Formula & Symmetry & System & Functional & Remark & Result \\
\hline
Nb$_4$W$_2$PtCu & R$\bar{3}$m, no. 166 & - & HISS & - & volume 16.3 Å³/atom \\
Rb$_2$GeBr$_3$Cl$_2$I & Cm, no. 8 & Cm order with 60% unlike pairs & PBE0 & - & median energy of the optical transitions 8.803 eV \\
Sr$_2$Ti$_2$Sb$_2$OF$_2$ & I4/mmm, no. 139 & +2.25% biaxial strain in the (001) plane, other dimensions held & r2SCAN & without LO-TO splitting & top optical phonon 383 cm-1 \\
Sc$_6$SnTe$_4$S & C2/m, no. 12 & - & PBEsol & - & volume 23.2 Å³/atom \\
GeSeTe & Immm, no. 71 & at 4.5 GPa & SOGGA & - & calculated band gap 0.00 eV \\
Cr$_4$Cu$_2$CN & Pmm2, no. 25 & +0.75% uniaxial strain along [001] & PBEsol & doubtful & volume 10.2 Å³/atom \\
perfluoropentacene & P2$_1$/c, no. 14 & -2% biaxial strain in the (010) plane & LDA & - & mean electron mass 3.06 m_e \\
ScRuNiGe$_2$ & I$\bar{4}$m2, no. 119 & - & SevenNet-0 (machine-learned potential) & - & volume 16.1 Å³/atom \\
Au4CuBi4 & I-42m & at 4 GPa & r2SCAN & - & lattice constant a 5.940 Å; lattice constant c 11.79 Å; density 13.47 g/cm³; mean distance to the nearest neighbour 2.638 Å; shortest distance from Cu to its first shell of neighbours 2.554 Å; longest distance from Cu to its first shell of neighbours 2.743 Å \\
CuGeSbSe & R3m, no. 160 & on the lattice of CuGeAsSe & r2SCAN & - & mean distance to the nearest neighbour 2.362 Å; mean distance from the Sb site to its 4 nearest neighbours 2.548 Å \\
YZnIn$_2$ & P4/nmm, no. 129 & - & r2SCAN & - & density 6.921 g/cm³; mean distance to the nearest neighbour 2.982 Å; lattice constant a 4.451 Å; lattice constant c 9.300 Å; mean distance from the In site to its 8 nearest neighbours 3.137 Å \\
double perovskite Ba$_2$LuRuO$_6$ & - & started as R-3 & HSE12 & not the ground state; doubtful: it includes the strain energy of another functional's geometry & energy relative to the Fm-3m structure 0.01 meV/atom \\
Ta$_5$Pb & Cmmm, no. 65 & - & PET-MAD-S 1.6 (machine-learned potential) & without LO-TO splitting & top optical phonon 185 cm-1 \\
MgZnHg$_2$Te$_4$ & I$\bar{4}$2m, no. 121 & +2% biaxial strain in the (001) plane & MACE-MPA-0 (machine-learned potential) & - & volume 35.0 Å³/atom \\
inverse perovskite Sr$_3$GeO & Pnma, no. 62 & +0.75% biaxial strain in the (001) plane & r2SCAN & - & calculated band gap 0.66 eV \\
ordered ZnS$_{0.5}$Se$_{0.5}$ & Cm, no. 8 & -0.5% uniaxial strain along [100] & PBEsol & - & mean electron mass 0.13 m_e \\